Simulation summary

wurtzite GaN, manganese-sulfur pair (Mn_Ga–S_N), charge +1, spin 2, about Cs symmetry, nucleus: Ga with 4 N at 1.92 to 1.97 Å, 2.87 Å from the atom with the most spin, mean of 2 alike by PBEsol on HSE06 geometries (remark: the isotropic part lacks core polarization) → isotropic ⁶⁹Ga hyperfine coupling a 15.5 MHz, axial ⁶⁹Ga hyperfine coupling b (A∥ = a + 2b) 1.26 MHz